Computed values

B2OS2 (P-3m1)
functional: rev-vdW-DF2
volume per atom: 12.9 Å³/atom

Bi2CdMnO6 (R3)
functional: r2SCAN+U
volume per atom: 13.2 Å³/atom

beryllium manganese oxide Be2Mn3O8 (R-3m)
functional: r2SCAN+U
volume per atom: 8.7 Å³/atom

Ca3PbTe4 (Pm-3m)
functional: r2SCAN+rVV10
volume per atom: 32.7 Å³/atom

ZrNbC2 (P63/mmc)
functional: r²SCAN
volume per atom: 12.1 Å³/atom

Li3MgS8 (R-3)
functional: r²SCAN
volume per atom: 18.7 Å³/atom

LaZn10Al2 (Fmmm)
functional: r²SCAN
volume per atom: 16.1 Å³/atom

Ir3B (R-3c)
functional: r²SCAN
volume per atom: 12.9 Å³/atom